Computed values

* Y5InTe4 (space group No. 87): r²SCAN+rVV10, from the optical spectrum Drude plasma frequency 3.50 eV